Calculated properties

## O [P42/mnm], at 8 GPa
LDA+SOC results
net magnetization: 0.96 μ_B/atom

## SrH2F4 [No. 70], using the CaH2F4 cell parameters
DD-RSH-CAM results
calculated bandgap energy: 14.65 eV

## lithium lutetium niobium oxide LiLu2NbO6 [No. 14], under biaxial strain of -0.8% in the (010) plane
HSE06 hybrid DFT results
calculated bandgap energy: 5.25 eV

## Al2STe2 [Imm2]
r2SCAN meta-GGA results
harmonic mean of the directional hole effective masses: 0.618 m₀
arithmetic mean of the Voigt and Reuss shear moduli: 17.71 GPa
Young's modulus E in the Hill approximation: 43.17 GPa
Voigt-Reuss-Hill Poisson ratio ν_VRH: 0.219
longitudinal acoustic velocity (polycrystalline average): 3.586 km s⁻¹

## K2PbCd2Te4 [C2/m]
DFT (PBEsol) results
calculated lowest direct bandgap: 1.377 eV

## intermetallic ScMnPt2 [No. 123]
MS1 results
near-Fermi-level density of states (DOS, window half-width ≈ 0.2 eV): 0.295 states/eV per atom
Fermi-surface average of v_F: 5.120 10⁵ m/s
electron spin polarization in an energy window around E_F: -74.31 %
largest atomic spin magnetic moment: 3.827 μ_B

## sodium lithium iron hydride Na2LiFeH6 [No. 225]
RPA@PBEsol results
remark: doubtful: it includes the strain energy of another functional's geometry
heat of formation: -0.20 eV atom⁻¹

## intermetallic PtNi4Al5 [No. 83]
PBEsol+DMFT results
largest lasting magnetic moment of any d shell in the paramagnetic regime: 0.044 μ_B
largest equal-time local magnetic moment of any d shell: 0.928 μ_B
mass enhancement factor: 1.127